First-principles data

## Sb2Te3, lattice Sb atom given an initial recoil energy, tetradymite structure, primary knock-on atom coordinated by 6 Te, 140-atom simulation cell at 0 K with the r2SCAN+rVV10 lattice, recoil roughly antiparallel to one bond (about 3° off), 3° from the nearest bond direction, 127° from [0001], straight-line path passing 0.2 Å from the Te atom 3.2 Å ahead, single 22.6 eV recoil event
r2SCAN molecular dynamics results
time at which the potential energy reaches its maximum: 302.4 fs
recoil atom displacement at peak potential energy: 0.07 Å
minimum Sb–Sb pair separation r_min attained in the simulation box: 2.62 Å
Sb–Te distance of closest approach in the simulation cell: 1.89 Å
minimum Te–Te pair separation r_min attained in the simulation box: 2.05 Å

## AlF3, lattice F atom given an initial recoil energy, α-AlF3, CN = 2 (Al), 176 atoms, 0 K, knock-on ~3° from [0001], 54° from the closest bond, miss distance 0.8 Å to the F atom 4.1 Å in front, one MD run with 15.7 eV PKA energy
r2SCAN molecular dynamics results
time at which the potential energy reaches its maximum: 49.9 fs
recoil atom displacement at peak potential energy: 2.91 Å
minimum Al–Al pair separation r_min attained in the simulation box: 3.09 Å
Al–F distance of closest approach in the simulation cell: 1.49 Å
minimum F–F pair separation r_min attained in the simulation box: 1.75 Å